First-principles data

Crystal, Space group, Case, Method, Remark, Result
gas-phase protolysis Ti(N(CH3)2)2Cl2 + CH3OH → Ti(N(CH3)2)(CH3O)Cl2 + HN(CH3)2, -, -, ωB97X-D3(BJ), -, reacting Ti-N bond length in reactant 1 1.84 angstrom; BO_Mayer(Ti–N) of the reacting bond in reactant 1 1.15; Ti partial charge in the first reactant (Hirshfeld scheme) 0.45 e; reacting H-O bond distance in reactant 2 0.96 angstrom; Mayer's bond order for the reacting hydrogen-oxygen bond in the second-listed reactant 0.98
Co solute at the Ir(111)∥BLG coincidence-lattice interface, -, "a single solute atom per 0.83 nm², 13:16 in-plane cell ratio, misoriented by 13.9°, graphene strained -0.5%/-0.5%", r²SCAN+rVV10, "the same calculation in r2SCAN missed its lab check; an idealized interface, with no sites tried inside the graphene", "Rice-Wang ΔW_sep per solute, solute retained on the cleaved Ir surface (< 0 embrittling) 0.00 eV; areal change in interface separation energy caused by the solute, solute left on the Ir surface 0.00 J m⁻²"
ZrHfO4, Pc, "complex of La incorporated on the Hf sublattice and an O vacancy defect (LaHf–VO), polar orthorhombic phase, Hf and Zr in alternate (001) planes, charge +2, spin 1/2, on the O site with 2 Hf and 1 Zr at a mean 2.11 Å, about C1 symmetry, nucleus: La with 8 O at 2.28 to 3.24 Å, part of the defect, 4.7 Å from the atom with the most spin", HSE06, the defect's images may have set the spin's place; the isotropic part lacks core polarization, ¹³⁹La A-tensor principal component (smallest in magnitude) 14.9 MHz; middle eigenvalue of the ¹³⁹La hyperfine interaction tensor (ordered by absolute value) 14.9 MHz; eigenvalue of the ¹³⁹La hyperfine interaction tensor with the largest absolute value 67.3 MHz
Ru self-adatom on Ru(0001) in the presence of 0.25 ML I, -, -, RPBE, the same calculation in r2SCAN+rVV10 missed its lab check on metal adatoms; functionals disagree on its spin; the added element's arrangement is assumed, ΔE_ads from the free atom (negative = exothermic) -4.285 eV
Mg replacing Co at the coincident-site interface formed by Si-terminated CoSi2(111) and N-terminated WC-type TaN(0001), -, "energetically preferred site, 0.86 nm² of interface per solute atom, 7:12 surface cells matched at 10.9°, mismatch strain of -2.2% and -2.2% taken up by TaN", r2SCAN, "an idealized interface, with no sites tried inside the TaN; a lower structure may exist; the clean interface may be only metastable", smallest Mg-N spacing around the Mg solute 2.00 angstrom; smallest Mg-Si spacing around the Mg solute 2.65 angstrom; atoms-in-molecules (AIM) charge of the Mg solute atom 1.67 e; Mg solute Voronoi volume 13.5 Å3
In-Zn-O in the amorphous phase (In:Zn at. ratio 5:1), -, "O atom (bonded to 3 In; to 4 In without the defect; 2.58 Å from the defect) at an O vacancy holding one H (charge +1; as H on metal; the missing O was bonded to 2 In and 1 Zn; nearest metals Zn at 1.9 Å, In at 2.2 Å, In at 2.6 Å, Zn at 2.7 Å and In at 3.3 Å)", HSE06 on r²SCAN geometries, such values missed their lab check; a learned potential made the glass; includes a lasting rearrangement of the glass, ¹⁷O quadrupolar coupling constant C_Q 5.72 MHz
β-Si3N4(10-10) with 4.5 NH2 and 4.5 NH per nm², -, "band of the wag of NH2 bonded to Si (mixed with the bend of NH bonded to Hf and Si; motion of the slab's own bonds; the lower in wavenumber of 2 such; one mode per cell) at the reacting site after the step N-H* + HfCl4 → N-HfCl3* + HCl, 1.3 nm² cell", PBEsol, "not checked against measurements; the product may have lower forms; rough, from few k-points", IR intensity per cell summed over both in-plane directions 48 km/mol
ZrSiO4, I4_1/amd, "complex of N incorporated on the O sublattice and Y incorporated on the Zr sublattice (NO–YZr), lowest-energy structure taken separately for each charge", HSE06, the pair may not be bound; not checked against measurements, "ΔE_form at ε_vol = -1.5% (hydrostatic), q = -2, E_F at VBM 268 meV; ΔE_form at ε_vol = +1.5% (hydrostatic), q = -2, E_F at VBM -270 meV; formation enthalpy change of the defect in charge state -2 with -2% equibiaxial strain in the (001) plane, Fermi energy at the valence-band edge 410 meV; formation enthalpy change of the defect in charge state -2 with +2% equibiaxial strain in the (001) plane, Fermi energy at the valence-band edge -395 meV; change in defect formation energy at -1% strain under uniaxial stress along [100] for charge state -2, most favorable orientation, Fermi level at the VBM 91 meV; change in defect formation energy at +1% strain under uniaxial stress along [100] for charge state -2, most favorable orientation, Fermi level at the VBM -100 meV"